Simulation summary

Formula; Space group; System; Method; Theoretical bandgap energy [eV]; experimental value
scandium sesquioxide; C2/m, No. 12; -; DFT-HSE06; 5.55; Sc2O3 (Ia-3): band gap = 6.0 eV (approximate)
ReWSe2Te2; P3m1, No. 156; -; LDA (VWN); 0.00; -
cadmium dichloride; -; nanosheet; DFT-HSE06; 5.26; -
CrZrN2; P-6m2, No. 187; -; SCAN; 0.00; -